First-principles data

oxygen-assisted abstraction NH3* + O* → NH2* + OH* on Rh(111) precovered with 9.9 O per nm², supercell area of 1.01 nm² by rev-vdW-DF2 (remark: the layer rearranges into a higher form than its reference, and a lower one may exist; the search may have missed a lower arrangement of the layer) -> N-H separation at the saddle point for the dissociating bond 2.04 Å, H-O bond length in the transition state (forming bond) 0.99 Å, imaginary frequency of the transition state (magnitude, rigid slab) 204 cm⁻¹, transition-state net Bader charge of the adsorbate -0.57 e, ZPE correction to the forward barrier -0.11 eV
reaction Ti(CH3CH(CH3)O)4(NH2)* → Ti(CH3CH(CH3)OH)(CH3CH(CH3)O)3(NH)* on N/Ti-terminated TiN(100) by rev-vdW-DF2 -> N-H separation at the saddle point for the dissociating bond 1.38 Å, O-H bond length in the transition state (forming bond) 1.17 Å, imaginary frequency of the transition state (magnitude, rigid slab) 956 cm⁻¹, transition-state net Bader charge of the adsorbate -1.15 e, ZPE correction to the forward barrier -0.14 eV
the reaction HN(CH3)2* → N(CH3)2* + H* on Ir(111) by rev-vdW-DF2 -> N-H separation at the saddle point for the dissociating bond 1.62 Å, imaginary frequency of the transition state (magnitude, rigid slab) 889 cm⁻¹, transition-state net Bader charge of the adsorbate -0.02 e, ZPE correction to the forward barrier -0.26 eV
reaction N(CH3)2* + NH3* → HN(CH3)2* + NH2* on Mo/N-terminated β-Mo2N(001) by rev-vdW-DF2 -> N-H separation at the saddle point for the dissociating bond 1.30 Å, N-H bond length in the transition state (forming bond) 1.30 Å, imaginary frequency of the transition state (magnitude, rigid slab) 1044 cm⁻¹, transition-state net Bader charge of the adsorbate -0.49 e, ZPE correction to the forward barrier -0.12 eV
NHNH* dissociation to NHN* + H* over ε-TaN(10-11) with N termination by rev-vdW-DF2 -> N-H separation at the saddle point for the dissociating bond 1.41 Å, imaginary frequency of the transition state (magnitude, rigid slab) 1563 cm⁻¹, transition-state net Bader charge of the adsorbate -1.02 e, ZPE correction to the forward barrier -0.15 eV
N2H4* + F* → NH2NH* + HF* on Mo(321) by rev-vdW-DF2 -> N-H separation at the saddle point for the dissociating bond 1.74 Å, H-F bond length in the transition state (forming bond) 1.00 Å, imaginary frequency of the transition state (magnitude, rigid slab) 95 cm⁻¹, transition-state net Bader charge of the adsorbate -0.56 e, ZPE correction to the forward barrier -0.10 eV
the reaction N2H4* + O* → NH2NH* + OH* on W(110) by rev-vdW-DF2 (remark: the barrier may be too low, as DFT didn't follow the whole path) -> N-H separation at the saddle point for the dissociating bond 1.40 Å, H-O bond length in the transition state (forming bond) 1.12 Å, imaginary frequency of the transition state (magnitude, rigid slab) 511 cm⁻¹, transition-state net Bader charge of the adsorbate -1.06 e, ZPE correction to the forward barrier -0.12 eV
NH3* + Cl* → NH2* + HCl* step on the (110) surface of CoAl with mixed Al/Co termination by rev-vdW-DF2 -> N-H separation at the saddle point for the dissociating bond 2.24 Å, H-Cl bond length in the transition state (forming bond) 1.32 Å, imaginary frequency of the transition state (magnitude, rigid slab) 118 cm⁻¹, transition-state net Bader charge of the adsorbate -0.67 e, ZPE correction to the forward barrier -0.15 eV
the reaction CH2NH2* → CH2NH* + H* on Ni-terminated δ-Ni2Si(100) (axes b < a < c) by rev-vdW-DF2 -> N-H separation at the saddle point for the dissociating bond 1.49 Å, imaginary frequency of the transition state (magnitude, rigid slab) 1007 cm⁻¹, transition-state net Bader charge of the adsorbate -0.07 e, ZPE correction to the forward barrier -0.22 eV
elementary step NH3(ads) + I(ads) → NH2(ads) + HI(ads) on the Si-terminated (111) surface of CoSi2 by rev-vdW-DF2 -> N-H separation at the saddle point for the dissociating bond 1.96 Å, H-I bond length in the transition state (forming bond) 1.67 Å, imaginary frequency of the transition state (magnitude, rigid slab) 180 cm⁻¹, transition-state net Bader charge of the adsorbate -0.65 e, ZPE correction to the forward barrier -0.19 eV
NH2* → NH* + H* on N-precovered, Si-terminated tetragonal MoSi2(112) (9.7 N/nm²), supercell area of 1.24 nm² by rev-vdW-DF2 (remark: the layer has a lower arrangement that the search missed; the barrier may be too high, as the path starts above the reactants' lowest state; the surface itself rearranges; may include a further rebuilding of the surface; the barrier may be too low, as DFT didn't follow the whole path) -> N-H separation at the saddle point for the dissociating bond 1.57 Å, imaginary frequency of the transition state (magnitude, rigid slab) 485 cm⁻¹, transition-state net Bader charge of the adsorbate -1.52 e, ZPE correction to the forward barrier -0.14 eV
loss of one H atom from adsorbed CH2NH to the Ru(0001) surface, leaving CH2N* and H* by rev-vdW-DF2 -> N-H separation at the saddle point for the dissociating bond 1.35 Å, imaginary frequency of the transition state (magnitude, rigid slab) 1105 cm⁻¹, transition-state net Bader charge of the adsorbate -0.50 e, ZPE correction to the forward barrier -0.16 eV